Computed values

compound & symmetry & case & functional & result \\
\hline
AuPd₂Mn & No. 225 & - & LDA (VWN) & DOS within ~0.2 eV of E_F 0.267 states/eV per atom; mean Fermi velocity ⟨v_F⟩ 6.681 10⁵ m/s; spin polarization ratio near the Fermi energy 7.39 %; largest local spin magnetic moment μ_spin 3.918 μB \\
Sb₂AgTe₄ & No. 156 & - & DFT (LDA) & DOS within ~0.2 eV of E_F 0.477 states/eV per atom \\
Nb₂YKO₆ & No. 121 & on the lattice of KLaNb2O6 & vdW-DF-C09 & DOS within ~0.2 eV of E_F 0.387 states/eV per atom \\
ZnAg₂Pt₆ & No. 69 & +3.6% biaxial strain in the (001) plane & DFT (r2SCAN) & DOS within ~0.2 eV of E_F 0.893 states/eV per atom; strain energy 23.10 meV atom⁻¹; average in-plane stress (σ_xx + σ_yy)/2 (tensile > 0) 5.855 GPa \\